DFT results

[revPBE] orthorhombic ordered Zr₀.₂₅Ti₀.₇₅Si₂ in Amm2, #38, Zr_Ti× (site 1 of 2), 36-atom cell, chemical potentials of the pure elements (remark: doubtful: it includes the strain energy of another functional's geometry): defect formation enthalpy ΔH_f = -0.12 eV
[WC] hexagonal RuScP in P6̄2m, #189 (remark: doubtful: it includes the strain energy of another functional's geometry): E_form = -1.25 eV per atom
[WC] rhombohedral CdPbSeTe in R3m, #160, (112̄0) facet, film thickness 8.7 Å (remark: doubtful: it includes the strain energy of another functional's geometry): surface energy γ = 0.29 J m-2
[LAK] Pb4HfTiSn2O12 in I4mm (remark: doubtful: it includes the strain energy of another functional's geometry): mixing energy relative to Pb₂TiSnO₆ and Pb₂HfSnO₆ in the P4mm structure = 0.664 meV per atom
[LDA] orthorhombic InNi₂ZrCd in Cmmm, #65 (remark: doubtful: the average over energy may be far from the value at the Fermi level itself, and can even change the other way): near-Fermi-level density of states (DOS, window half-width ≈ 0.4 eV) = 0.581 states/eV per atom
[PBEsol] cubic ordered Na₀.₂₅Li₀.₇₅H in Pm3̄m, #221: electron band mass = 0.36 m_e
[PBE] trigonal ordered In₀.₅Ga₀.₅As in P3m1, #156, (112̄0) facet, film thickness 4.2 Å: electron affinity (EA) = 3.64 eV
[PBEsol+D3(BJ)] Al5GaAs3I3 in Cm: near-Fermi-level density of states (DOS, window half-width ≈ 0.4 eV) = 0.208 states/eV per atom
[revTPSS] tetragonal GaNi₆Si in P4/mmm, #123: mean atomic volume = 10.6 Å³/atom
[PBE0@PBE] BaSb2O6 in P-31m: theoretical VBM–CBM gap = 5.22 eV
[r²SCAN] phenacite-type germanium nitride, (0001) facet, film thickness 7.7 Å: ionization potential = 6.16 eV
[LDA] orthorhombic Ru₂TiTa in Pmma, #51, (1 0 0) facet, film thickness 6.6 Å: workfunction = 4.87 eV
[rVV10] hexagonal titanium carbide in P6₃/mmc, #194, (0001) facet, film thickness 8.6 Å: theoretical VBM–CBM gap = 0.39 eV
[PBEsol] Hf5TiC6 in C2/m, (100) surface, 4.8 Å film: near-Fermi-level density of states (DOS, window half-width ≈ 0.2 eV) = 0.446 states/eV per atom
[PBEsol] orthorhombic NbWO₄ in Cmmm, #65, (0 1 0) facet, film thickness 3.5 Å: workfunction = 5.10 eV
[PBEsol+D3(BJ)] rhombohedral ZnSiCS in R3m, #160, (112̄0) facet, film thickness 9.9 Å: theoretical VBM–CBM gap = 0.98 eV
[PW91] BaHg in Pm-3m: near-Fermi-level density of states (DOS, window half-width ≈ 0.2 eV) = 0.686 states/eV per atom, average Fermi velocity = 6.831 10⁵ m/s
[rev-vdW-DF2] rhombohedral PbSb₂Te₄ in R3̄m, #166, 2D form, 2L: ionization potential = 4.96 eV
[WC] L12 FeNi₃, (1 1 1) facet, film thickness 8.2 Å: total magnetic moment per atom = 1.21 Bohr magnetons per atom
[PBEsol] monoclinic Al₂GaIn₃As₆ in Pm, #6: mixing energy relative to In₂AlAs₃ and Ga₂AlAs₃ in the Pm structure = 10.44 meV per atom
[MACE-MPA-0 (machine-learned potential)] tetragonal MgNa₂Se₂ in P4̄m2, #115: mean atomic volume = 28.9 Å³/atom
[PBE] trigonal ordered WS₁.₅Se₀.₅ in P3m1, #156: theoretical largest energy gap near the Fermi level = 0.840 eV, theoretical highest occupied to lowest unoccupied eigenvalue gap = 0.840 eV
[PBE+D3(BJ)] monoclinic ordered MoS₁.₅Te₀.₅ in P2₁/m, #11, 2D form, 2L: electron affinity (EA) = 4.80 eV
[PBEsol] cubic ordered Cd₀.₂₅Hg₀.₇₅Te in Pm3̄m, #221 (remark: doubtful: it includes the strain energy of another functional's geometry): mixing energy relative to CdTe and HgTe in the Fm3̄m structure = 1.015 meV per atom
[PET-OMAD-S (machine-learned potential)] monoclinic PbAu₂Na₂Ge in Cm, #8, V_Na× (site 2 of 2), 24-atom cell, chemical potentials of the pure elements: defect formation enthalpy ΔH_f = 1.33 eV
[PBEsol] orthorhombic BAlN₂ in Pmn2₁, #31, (1 0 0) facet, film thickness 9.9 Å: ⟨d_NN⟩ = 1.612 Å, vertical distance between the film's topmost and bottommost nuclei = 8.847 Å, shortest interatomic distance = 1.429 Å
[PBE0] In6P3As2Sb in P1, neutral P-on-As antisite (site 2 of 2), 24-atom cell (remark: doubtful): theoretical largest energy gap near the Fermi level = 0.928 eV, theoretical highest occupied to lowest unoccupied eigenvalue gap = 0.928 eV
[PBEsol] monoclinic ordered In₀.₆Ga₀.₄Sb in C2, #5, (1 0 0) facet, film thickness 5.0 Å: ⟨d_NN⟩ = 2.760 Å, vertical distance between the film's topmost and bottommost nuclei = 3.183 Å, shortest interatomic distance = 2.687 Å
[rev-vdW-DF2] hexagonal SnW₂NbS₈ in P6̄m2, #187, P_S (site 2 of 4), 1 out of 24: substitution energy E_sub = 2.13 eV
[r²SCAN] LiSbTe2 in P-421m, (100) surface, 14.6 Å film: electron affinity (EA) = 4.32 eV
[HSE06] wurtzite silicon carbide, Cᵢ×, supercell size: 36 atoms: theoretical highest occupied to lowest unoccupied eigenvalue gap = 0.902 eV, total spin magnetic moment of the cell = 1.998 μ_B, largest atomic spin magnetic moment = 0.360 μ_B
[vdW-DF-cx] monoclinic WSSe in Cm, #8, 2D form, 2L (remark: doubtful): electron affinity (EA) = 4.15 eV